Calculated properties

Compound & Case & Functional & Remark & Stable charge with the Fermi level at the VBM of β-Ga2O3 [e] & Stable charge with the Fermi level at the CBM of β-Ga2O3 [e] \\
\hline
O vacancy with 2 N in place of 2 O beside it near the interface of amorphous SiO2 on β-Ga2O3(-201) & 1.0 Å deep, β-Ga2O3 side of interface 1 & r2SCAN meta-GGA & one site in one model; shallow levels aren't counted; involves a charge at which two N have bonded as N2 or its anion; the defect moves or rebonds away from this site; includes a wider rearrangement of the stack & 4 & 0.00 \\